Au4 Nb1 (101) surface (space group I4/mmm, no. 139), film 5.7 angstroms in thickness / SOGGA (remark: doubtful: it includes the strain energy of another functional's geometry) / surface energy σ 1.62 J m-2
MoZnInF6 (space group P312), (11-20) surface, 11.0 Å film / r2SCAN+rVV10 (remark: doubtful: it includes the strain energy of another functional's geometry) / surface energy σ 0.61 J m-2
Al5As3Sb2 (space group Imm2), (010) surface, 10.4 Å film / DFT-PBEsol / surface energy σ 0.66 J m-2
F2 Mn1 O1 (010) surface (space group P2<sub>1</sub>/c, no. 14), film 7.4 angstroms in thickness / SevenNet-0 (machine-learned potential) / surface energy σ 0.38 J m-2
Ga1 Pt4 Sc5 (110) surface (space group P4/mmm, no. 123), film 4.6 angstroms in thickness / DFT-r2SCAN / surface energy σ 1.30 J m-2
In3 La3 Ni1 Pt2 (10-10) surface (space group P-62m, no. 189), film 6.6 angstroms in thickness / DFT-HSE06 (remark: doubtful: it includes the strain energy of another functional's geometry) / surface energy σ 1.14 J m-2
I5 In2 Tl3 (100) surface (space group C2/m, no. 12), film 14.0 angstroms in thickness / DFT-HSE06 (remark: doubtful: the cells may differ in a second way, such as a distortion that only some of them made, so their differences needn't come from the stated change) / surface energy σ 0.12 J m-2
C3 Co1 N3 Sr3 (0001) surface (space group P6<sub>3</sub>/m, no. 176), film 10.7 angstroms in thickness / PET-OMat-S (machine-learned potential) / surface energy σ 0.45 J m-2
As2 Pd7 Sc1 (100) surface (space group I4/mmm, no. 139), film 4.0 angstroms in thickness / DFT-r2SCAN / surface energy σ 1.35 J m-2
CaAu2GaAl (space group I-4m2), (100) surface, 6.2 Å film / DFT-HSE06 (remark: doubtful: it includes the strain energy of another functional's geometry) / surface energy σ 0.97 J m-2
Ag1 B1 Pd1 Pt1 (11-20) surface (space group R3m, no. 160), film 4.6 angstroms in thickness / PET-OMAD-S (machine-learned potential) / surface energy σ 1.55 J m-2
Fe1 Sc5 (100) surface (space group C2/m, no. 12), film 10.2 angstroms in thickness / DFT-r2SCAN / surface energy σ 1.10 J m-2
W5Mo (space group P4/mmm), (110) surface, 6.7 Å film / DFT-r2SCAN / surface energy σ 3.54 J m-2
Fe5Co3Pd2 (space group P4/mmm), (101) surface, 10.8 Å film / DFT-PBEsol / surface energy σ 2.54 J m-2
Co1 P1 Ti1 (010) surface (space group Pnma, no. 62), film 7.0 angstroms in thickness / DFT (LDA) (remark: doubtful: it includes the strain energy of another functional's geometry) / surface energy σ 3.17 J m-2
MgCd4Se5 (space group I-4), (100) surface, 19.1 Å film / DFT (LDA) (remark: doubtful: it includes the strain energy of another functional's geometry) / surface energy σ 0.80 J m-2
As2 Ir1 La1 (11-20) surface (space group R-3m, no. 166), film 8.1 angstroms in thickness / r2SCAN+SOC (remark: doubtful: it includes the strain energy of another functional's geometry) / surface energy σ 1.15 J m-2
Fe3 Hf4 Mn1 (110) surface (space group P4/mmm, no. 123), film 4.4 angstroms in thickness / PBEsol+SOC / surface energy σ 2.25 J m-2
Ru4 Ta5 W1 (101) surface (space group P4/mmm, no. 123), film 9.4 angstroms in thickness / PET-OMAD-S (machine-learned potential) / surface energy σ 3.10 J m-2
B2 Mo2 V1 (101) surface (space group P4/mbm, no. 127), film 5.5 angstroms in thickness / DFT-r2SCAN / surface energy σ 3.65 J m-2
Hf1 In2 O7 Si1 (010) surface (space group Cm, no. 8), film 8.8 angstroms in thickness / mBEEF (remark: doubtful: it includes the strain energy of another functional's geometry) / surface energy σ 1.07 J m-2
Al2 As1 In1 Sb2 (010) surface (space group Imm2, no. 44), film 19.4 angstroms in thickness / PBEsol+SOC (remark: doubtful: it includes the strain energy of another functional's geometry) / surface energy σ 0.62 J m-2
Gd1 O4 Ru1 (001) surface (space group P2<sub>1</sub>/c, no. 14), film 7.2 angstroms in thickness / SevenNet-l3i5 (machine-learned potential) (remark: not the ground state) / surface energy σ 0.88 J m-2
MgHgTe2 (space group Pmn21), (100) surface, 4.6 Å film / DFT-HSE06 / surface energy σ 0.19 J m-2